Within r2SCAN+rVV10, BaCa2SnBr8 (P2/m) is found to have a quadrupole coupling size (Ca) of 0.926 MHz, a highest NQR line (Ca) of 0.195 MHz, a field gradient Vzz (Sn) of 3.07 ×10²¹ V/m² and a field gradient's asymmetry (Sn) of 0.28.
VZnP₂O₇ (P1̄, No. 2) was studied in r2SCAN+U, where its quadrupole coupling size (V) equals 5.32 MHz and its highest NQR line (V) equals 1.07 MHz.
InPt₂La₂ (Cmmm, No. 65) was studied in DFT-r2SCAN, where its quadrupole coupling size (In) equals 254 MHz and its highest NQR line (In) equals 41.9 MHz.
Within DFT-r2SCAN, GaMg₆Ca (Amm2, No. 38) is found to have a quadrupole coupling size (Ga) of 26.7 MHz and a highest NQR line (Ga) of 14.0 MHz.
CoMnZrSi₂ (I4̄m2, No. 119) was studied in DFT-r2SCAN, where its quadrupole coupling size (Mn) equals 18.0 MHz, its highest NQR line (Mn) equals 5.41 MHz, its field gradient Vzz (Co) equals 6.29 ×10²¹ V/m², its field gradient's asymmetry (Co) equals 0.00, its quadrupole coupling size (Co) equals 63.9 MHz and its highest NQR line (Co) equals 13.7 MHz.
Ba4PtGa4 (P42/nmc) was studied in DFT-r2SCAN, where its quadrupole coupling size (Ga) equals 12.2 MHz and its highest NQR line (Ga) equals 6.32 MHz.
Sn₂AgCuLa (I4̄m2, No. 119) was studied in DFT-r2SCAN, where its quadrupole coupling size (Cu) equals 6.72 MHz, its highest NQR line (Cu) equals 3.36 MHz, its field gradient Vzz (Ag) equals -3.48 ×10²¹ V/m², its field gradient's asymmetry (Ag) equals 0.00, its field gradient Vzz (Sn) equals 9.86 ×10²¹ V/m² and its field gradient's asymmetry (Sn) equals 0.00.
Ga₂Mg₃La₂ (C2/m, No. 12) was studied in DFT-r2SCAN, where its quadrupole coupling size (Ga) equals 37.0 MHz and its highest NQR line (Ga) equals 18.5 MHz.
GaNb₂Hf (Cmcm, No. 63) was studied in DFT-r2SCAN, where its quadrupole coupling size (Ga) equals 21.2 MHz and its highest NQR line (Ga) equals 10.8 MHz.
TiRbSbO₄ (P2₁/m, No. 11) was studied in DFT-r2SCAN, where its quadrupole coupling size (Ti) equals 7.03 MHz, its highest NQR line (Ti) equals 1.48 MHz, its field gradient Vzz (Sb) equals -33.4 ×10²¹ V/m², its field gradient's asymmetry (Sb) equals 0.15, its quadrupole coupling size (Sb) equals 439 MHz and its highest NQR line (Sb) equals 131 MHz.
Within DFT-r2SCAN, Ga₂ScSr (P4/mmm, No. 123) is found to have a quadrupole coupling size (Sc) of 18.6 MHz, a highest NQR line (Sc) of 3.98 MHz, a field gradient Vzz (Ga) of -0.28 ×10²¹ V/m², a field gradient's asymmetry (Ga) of 0.00, a quadrupole coupling size (Ga) of 1.17 MHz and a highest NQR line (Ga) of 0.583 MHz.
Within DFT-r2SCAN, CoNdAsO (P4/nmm, No. 129) is found to have a quadrupole coupling size (As) of 2.83 MHz, a highest NQR line (As) of 1.41 MHz, a field gradient Vzz (O) of 1.32 ×10²¹ V/m², a field gradient's asymmetry (O) of 0.00, a quadrupole coupling size (O) of 0.817 MHz and a highest NQR line (O) of 0.245 MHz.
Within DFT-r2SCAN, BiPt₉Mg₂ (P4/mmm, No. 123) is found to have a quadrupole coupling size (Bi) of 203 MHz and a highest NQR line (Bi) of 33.8 MHz.
Within r2SCAN+U, NpLiCsO₃ (Cmcm, No. 63) is found to have a quadrupole coupling size (Li) of 0.149 MHz and a highest NQR line (Li) of 0.084 MHz.
Within DFT-r2SCAN, Ga₃Pt₄NiCa₂ (P4̄m2, No. 115) is found to have a quadrupole coupling size (Ni) of 4.61 MHz and a highest NQR line (Ni) of 2.30 MHz.
Within DFT-r2SCAN, GdURu2 (P4/mmm) is found to have a quadrupole coupling size (Ru) of 10.0 MHz and a highest NQR line (Ru) of 3.00 MHz.
Within DFT-r2SCAN, Mo₂Ba₂N₅ (C2/m, No. 12) is found to have a quadrupole coupling size (Mo) of 7.06 MHz and a highest NQR line (Mo) of 2.07 MHz.
MnCaO₂ (Fd3̄m, No. 227) was studied in r2SCAN+U, where its quadrupole coupling size (Mn) equals 6.82 MHz, its highest NQR line (Mn) equals 2.04 MHz, its field gradient Vzz (O) equals -0.29 ×10²¹ V/m², its field gradient's asymmetry (O) equals 0.22, its quadrupole coupling size (O) equals 0.178 MHz and its highest NQR line (O) equals 0.053 MHz.
Within DFT-r2SCAN, Sc3Zr3NiTe2 (P-62m) is found to have a quadrupole coupling size (Zr) of 22.1 MHz, a highest NQR line (Zr) of 5.92 MHz, a field gradient Vzz (Ni) of 8.90 ×10²¹ V/m², a field gradient's asymmetry (Ni) of 0.02, a quadrupole coupling size (Ni) of 34.9 MHz and a highest NQR line (Ni) of 17.4 MHz.
Within r2SCAN+rVV10, BiLa₂S (R3̄m, No. 166) is found to have a quadrupole coupling size (Bi) of 31.5 MHz, a highest NQR line (Bi) of 5.25 MHz, a field gradient Vzz (S) of -1.21 ×10²¹ V/m², a field gradient's asymmetry (S) of 0.00, a quadrupole coupling size (S) of 2.03 MHz and a highest NQR line (S) of 1.02 MHz.
Within DFT-r2SCAN, NaYbS2 (R-3m) is found to have a quadrupole coupling size (S) of 2.91 MHz and a highest NQR line (S) of 1.46 MHz.
Within DFT-r2SCAN, CeCdPa2O8 (I-4m2) is found to have a quadrupole coupling size (O) of 0.150 MHz and a highest NQR line (O) of 0.044 MHz.
RbLaMgSe3 (Cmcm) was studied in r2SCAN+rVV10, where its quadrupole coupling size (La) equals 41.9 MHz, its highest NQR line (La) equals 8.84 MHz, its field gradient Vzz (Mg) equals -1.33 ×10²¹ V/m², its field gradient's asymmetry (Mg) equals 0.16, its quadrupole coupling size (Mg) equals 6.40 MHz and its highest NQR line (Mg) equals 1.91 MHz.
Within DFT-r2SCAN, IrRuLuBa₃O₉ (P6₃mc, No. 186) is found to have a quadrupole coupling size (Ru) of 27.1 MHz and a highest NQR line (Ru) of 8.09 MHz.